First-principles data

* gaseous SiH2, name: silylene: binary-encounter-Bethe (BEB) theory on Hartree-Fock orbitals with an ωB97M-V threshold (remark: not checked against measurements) total ionisation cross section σ_ion for 10 eV electrons 0.140 Å², total ionisation cross section σ_ion for 12 eV electrons 0.649 Å², total ionisation cross section σ_ion for 15 eV electrons 1.56 Å², total ionisation cross section σ_ion for 20 eV electrons 2.79 Å², total ionisation cross section σ_ion for 30 eV electrons 4.23 Å², total ionisation cross section σ_ion for 50 eV electrons 4.89 Å²
* the reaction CH3CH(CH3)CH(CH3)CH3* → CH3CH(CH3)C(CH3)CH3* + H* on Ru(10-15): harmonic transition-state theory on RPBE//rev-vdW-DF2 base-10 logarithm of the per-site reverse rate constant in s⁻¹ at 300 °C and unit coverages 5.8, log10 of the reaction probability per gas-surface collision at 300 °C -13.2
* the gas-phase dissociative ionization e⁻ + MoFCl → MoF + Cl⁺ + 2 e⁻: PBE0-D3(BJ)//ωB97X-D3(BJ) (remark: not checked against measurements) thermodynamic threshold (T = 0 K) 17.01 eV
* one Ir atom on free-standing pristine monolayer 1H-WSe2, at 6% biaxial tension, at the transition state for passing through: r2SCAN+rVV10 absolute out-of-plane displacement from the sheet mid-plane 0.63 angstrom, atoms-in-molecules (AIM) charge on Ir -0.30 e, atomic moment of iridium by Hirshfeld analysis 0.04 μ_B, net magnetic moment (spin) 1 μ_B, shortest Ir–W interatomic distance 2.38 angstrom, shortest Ir–Se interatomic distance 2.47 angstrom
* formation of MoF6* and NH* from Mo(NH)F6* on the Mo/N-terminated (001) facet of β-phase Mo2N: harmonic transition-state theory on RPBE//rev-vdW-DF2 log₁₀ of the forward rate constant k_f (s⁻¹) at 200 °C 1.6, log₁₀ of the forward rate constant k_f (s⁻¹) at 300 °C 3.4, log₁₀ of the forward rate constant k_f (s⁻¹) at 400 °C 4.6, base-10 logarithm of the per-site reverse rate constant in s⁻¹ at 300 °C and unit coverages -4.5
* Zr5NiSb3 [P63/mcm, hexagonal], r2SCAN-relaxed structure: HSE06 hybrid DFT ballistic conductance per unit area across the (0001) plane 0.584 ×10¹⁵ S/m², ballistic conductance per unit area across the (10-10) plane 0.262 ×10¹⁵ S/m², ballistic conductance per unit area across the (11-20) plane 0.264 ×10¹⁵ S/m², ballistic conductance per unit area across the (10-11) plane 0.497 ×10¹⁵ S/m²
* gas-phase oxidative addition Rh(acac)(CO) + N2H4 → Rh(acac)(NH2)2(CO), acac: acetylacetonate: PW6B95-D3(BJ)//ωB97X-D3(BJ) (remark: the same calculation in ωB97M-V missed its lab check on transition metals' reaction enthalpies) heat of reaction ΔH at 298 K -102.0 kJ mol⁻¹
* Mo(110) (clean surface), reaction Hf(NEtMe)4 → C12H31HfN4* + H* (by C-H scission; Hf(NEtMe)4 = tetrakis(ethylmethylamido)hafnium), 1.12 nm² slab cell, gas phase at 10 Pa: transition-state theory on r2SCAN+rVV10 (remark: this method missed its lab check on sticking probabilities; crowded by its periodic images) base-10 logarithm of the per-site net rate in s⁻¹ at 150 °C, assuming no competing reactions 4.1, base-10 logarithm of the per-site net rate in s⁻¹ at 250 °C, assuming no competing reactions 4.1, base-10 logarithm of the per-site net rate in s⁻¹ at 350 °C, assuming no competing reactions 4.0, base-10 logarithm of the per-site net rate in s⁻¹ at 450 °C, assuming no competing reactions 4.0
* (111)-oriented Cu2O with a clean surface, reaction Cu* + CH3COOH(g) → Cu(CH3COO)* + H* (on O) at a top Cu atom (originally bonded to 1 O), 1.24 nm² surface cell: RPBE//r2SCAN+rVV10 (remark: not checked against measurements; a state may be metastable; another spin state is close in energy; its electronic state is in doubt) reaction energy ΔE for taking up the ligand -0.79 eV
* amorphous SiO2 capped with amorphous ZrO2, O atom (bonded to 2 Zr at 1.93 to 1.94 Å with an angle of 157°; 1.2 Å into the amorphous ZrO2 from the interface) in a stack: r2SCAN ΔSCF on HSE06 geometries (remark: atoms' shifts narrowly missed their lab check; one small model of the interface) E_B − ⟨E_B⟩ for O 1s (average taken inside the amorphous ZrO2) -0.40 eV
* monoclinic HfO2(001) after amination to coverages of 3.8 nm⁻² bridging NH2 and 3.8 nm⁻² bridging OH, aniline adsorbed, 1.06 nm² supercell: transition-state theory on r2SCAN+rVV10 (remark: not checked against measurements; the slab has a lower form) Arrhenius parameter E_a of molecular desorption at 250 °C 0.89 eV, log10 of the frequency factor for molecular desorption in s⁻¹ at 250 °C 17.8, log10 of the molecular desorption rate constant in s⁻¹ at 150 °C 7.1, log10 of the molecular desorption rate constant in s⁻¹ at 250 °C 9.2, log10 of the molecular desorption rate constant in s⁻¹ at 350 °C 10.6, log10 of the molecular desorption rate constant in s⁻¹ at 450 °C 11.5
* InGaZnO4 in the amorphous phase, O atom (bonded to 2 In and 1 Zn; 2.64 Å from the defect) at interstitial H (charge +1; as a hydroxyl; nearest metals Zn at 2.2 Å, Ga at 2.4 Å, In at 2.7 Å, Ga at 2.8 Å and In at 2.9 Å): LAK on r2SCAN geometries (remark: such values missed their lab check; a learned potential made the glass) nuclear quadrupole coupling constant C_Q of ¹⁷O 3.82 MHz
* HN(CH3)2/IrAl(110) with mixed Al/Ir termination: rev-vdW-DF2 (remark: this method missed its lab check on binding energies) ΔG of adsorption at 200 °C and a pressure of 10 Pa, harmonic adsorbate model 0.10 eV, ΔG of adsorption at 300 °C and a pressure of 10 Pa, harmonic adsorbate model 0.35 eV, ΔG of adsorption at 400 °C and a pressure of 10 Pa, harmonic adsorbate model 0.60 eV
* β-Ga2O3, Ti-on-Ga substitution, octahedral Ga site, +1 charge state, phonon-carrier scattering neglected, defect concentration 1×10²⁰ cm⁻³, lattice parameters b < c < a: r2SCAN + T-matrix and Boltzmann transport (remark: this method missed its lab check on dopants that give free carriers; the defect's scattering is probably a little low; the change in the bonds probably reaches beyond the atoms calculated) lattice thermal conductivity along the a axis at 300 K 13.8 W/(m K), b-axis lattice thermal conductivity κ_lat at 300 K 22.1 W/(m K), κ_ph (⊥ ab, T = 300 K) 17.8 W/(m K)
* amorphous-Al2O3/bixbyite-In2O3(001) stack, O atom (bonded to 3 Al at 1.79 to 1.82 Å; 4.6 Å into the amorphous Al2O3 from the interface) in a stack: r2SCAN ΔSCF on HSE06 geometries (remark: atoms' shifts narrowly missed their lab check; one small model of the interface; includes this model's interface dipole) core-level O 1s binding-energy shift (relative to the mean line inside the bixbyite In2O3) 0.74 eV
* an isolated pair of neutral Hg and Tl atoms, lowest electronic state found, spin-unrestricted: scalar-relativistic r2SCAN net number of unpaired spins at a separation of 1 Å 1, net number of unpaired spins at a separation of 1.1 Å 1, net number of unpaired spins at a separation of 1.2 Å 1, net number of unpaired spins at a separation of 1.3 Å 3, net number of unpaired spins at a separation of 1.4 Å 3, net number of unpaired spins at a separation of 1.5 Å 3
* gaseous Cu(N2)⁻, singlet, anion of: (dinitrogen)copper: ωB97X-D3(BJ) harmonic vibrational wavenumber (mode 1 of 3, in increasing order) 18 1/cm, harmonic vibrational wavenumber (mode 2 of 3, in increasing order) 59 1/cm, harmonic vibrational wavenumber (mode 3 of 3, in increasing order) 2496 1/cm
* gas-phase DEA pathway from SiF3(NiPr2) to the fragment anion NiPr2⁻ and its neutral counterpart SiF3: B2GP-PLYP-D3(BJ)//ωB97X-D3(BJ) (remark: not checked against measurements) thermodynamic threshold (T = 0 K) 3.76 eV
* 1L-Ga2Se3 (α-In2Se3 type), at +2% biaxial strain, in a form that is polar, but stacked as AbBaC, on the polar form's lattice: DFT (PBEsol) (remark: not checked against measurements) energy relative to the polar phase 6.99 meV per 5-atom cell
* 3C-SiC [F-43m, cubic], In-on-Si substitution, charge state -1, free-carrier scattering neglected: PBEsol (partly with r2SCAN force constants) + T-matrix and Boltzmann transport (remark: the same calculation in r2SCAN missed its lab check on dopants that give free carriers; the defect's scattering is probably a little low; may not be converged in the phonon mesh; rough, as it's largely extrapolated to long waves; from a small supercell, whose images affect the defect strongly) κ_L at 300 K with 1 × 10²¹ defects/cm³ 65.1 W/(m K)
* otherwise clean Si(001)-2×1, strained by −3.0% in its plane, reaction SiH2* → SiH* + H* (decomposition of an adsorbed fragment; the group's H moves to a surface Si atom that is two bonds from its site) bridging the two atoms of one dimer (Si and Si), 2.22 nm² cell: transition-state theory on r2SCAN+rVV10 (remark: this method missed its lab check on barriers; the path was followed in a higher electronic state) log10 of k in 1/s for the activated step at a temperature of 400 °C 5.4, log10 of k in 1/s for the activated step at a temperature of 600 °C 7.2, log10 of k in 1/s for the activated step at a temperature of 800 °C 8.3, log10 of k in 1/s for the activated step at a temperature of 1000 °C 9.0
* elementary step CH3C(O)NCH* + O* → CH3C(O)NC* + OH* on Ir(111): harmonic transition-state theory on optB88-vdW//rev-vdW-DF2 (remark: the same calculation in rev-vdW-DF2 missed its lab check on barriers) log₁₀(k_1/s⁻¹), forward step, per site with θ = 1 for each adsorbed reactant, T = 200 °C 0.5, log₁₀(k_1/s⁻¹), forward step, per site with θ = 1 for each adsorbed reactant, T = 300 °C 2.8, log₁₀(k_1/s⁻¹), forward step, per site with θ = 1 for each adsorbed reactant, T = 400 °C 4.5, base-10 logarithm of the per-site reverse rate constant in s⁻¹ at 300 °C and unit coverages 1.7
* non-crystalline SiCN hydrogenated to 21 at.% H (cell formula Si46N32C26H28), one Xe atom, lowest-energy site in one cell, centered 2.35 Å from the nearest atom of the pristine glass, shortest contact Xe–H 2.54 Å: r2SCAN+rVV10 (remark: not checked against measurements; the glass is a bond-switching model) insertion energy (from the gas phase, negative when bound) 0.30 eV, ZPE correction to E_sol 0.01 eV
* GaAs(100)-(2×2), ending in As dimers with one H each, etch step *AsH + HF(g) → F (on 2 Ga) + *AsH-H (HF splitting its H-F bond), 1.28 nm² surface cell: transition-state theory on RPBE//r2SCAN+rVV10 (remark: not checked against measurements) log10 of the rate per empty site in s⁻¹ for gas-phase reactant at 1 Torr crossing the barrier at 25 °C -11.5, log10 of the rate per empty site in s⁻¹ for gas-phase reactant at 1 Torr crossing the barrier at 250 °C -5.4, log10 of the rate per empty site in s⁻¹ for gas-phase reactant at 1 Torr crossing the barrier at 600 °C -2.0
* rhombohedral GeTe, Pt interstitial, using elemental reference phases for the atomic chemical potentials: HSE06 hybrid DFT (remark: a lower state may be missing; a hybrid suits this metal reservoir poorly; not checked against measurements) E_form (E_F at midgap) 0.31 eV, thermodynamically stable charge state at E_F = E_VBM + E_g/2 0.00 e, formation energy at the VBM for charge state 0 0.31 eV
* Fe [Im-3m, cubic], interstitial C (C_i) diffusion, ferromagnetic phase, highest saddle-point configuration of the 3D diffusion pathway, 4 Fe in the first shell of C: RPBE partial charge on carbon from Bader analysis -0.99 e, V_Bader(C) 8.4 Å³, μ(C) 0.14 μ_B, total magnetic moment difference M_defect − M_perfect -0.7 μ_B
* bixbyite In2O3 [Ia-3, cubic], P-on-In substitution, In position of site symmetry C2, defect charge +2, defect density 1E20/cm³, electron-phonon scattering not included: HSE06 (partly with r2SCAN force constants) + T-matrix and Boltzmann transport (remark: the same calculation in r2SCAN missed its lab check on dopants that give free carriers) avg. phonon-defect scattering rate (ΔM only, f = 0.5 THz) 0.0076 ns⁻¹, avg. phonon-defect scattering rate (ΔM only, f = 1 THz) 0.11 ns⁻¹, avg. phonon-defect scattering rate (ΔM only, f = 1.5 THz) 0.55 ns⁻¹, avg. phonon-defect scattering rate (ΔM only, f = 2 THz) 1.6 ns⁻¹, avg. phonon-defect scattering rate (ΔM only, f = 3 THz) 8.3 ns⁻¹, avg. phonon-defect scattering rate (ΔM only, f = 4 THz) 30 ns⁻¹
* W(110) (clean surface), reaction [C2H5O]* + HfCp2Me2 → Me* + [C2H5O]Hf(C5H5)2Me (HfCp2Me2 = bis(cyclopentadienyl)dimethylhafnium) at a full inhibitor layer of ethanol (bound by EtOH → C2H5O* + ½ H2; 6.7 per nm²), 1.48 nm² supercell: optB88-vdW//r2SCAN+rVV10 (remark: not checked against measurements) adsorbed-product state energy with respect to the isolated reactants -0.20 eV
* the reaction AlH3F* + TaF4* → TaHF4* + AlH2F* on Al-terminated Al3Ta(110): RPBE//rev-vdW-DF2 (remark: this method puts whole depositions too far uphill) reaction energy with each species adsorbed separately -0.22 eV
* C2H4 adsorbed on bare Co(0001), coverage 1.19 per nm², intact: r2SCAN+rVV10 d_min(C_ads-Co_surf) 2.06 angstrom, largest change in carbon-carbon bond length on adsorption 0.135 angstrom, largest adsorption-induced change in C-H bond length 0.033 angstrom
* gas-phase dissociative electron attachment e⁻ + PCl2(SMe) → PCl(SMe) + Cl⁻: r2SCAN-D4//ωB97X-D3(BJ) (remark: not checked against measurements) thermodynamic threshold (T = 0 K) -0.31 eV
* amorphous Si3N4 with 4.3 NH2 and 4.3 NH per nm², reaction [C2H3O2]* + HfCp2Cl2 → Cl* + [C2H3O2]Hf(C5H5)2Cl (HfCp2Cl2 = dichlorobis(cyclopentadienyl)hafnium) at a full inhibitor layer of acetic acid (bound by AcOH + NH2* → C2H3O2* + NH3; 4.3 per nm²), 1.16 nm² cell: r2SCAN+rVV10 (remark: not checked against measurements; from a constrained structure, not a true saddle; its edge-sharing tetrahedra may be unusually reactive; one patch of a glass that a learned potential made; the slab has a lower form) energy of the transition state with respect to the separated reactants 1.61 eV, transition-state energy relative to the adsorbed state 2.53 eV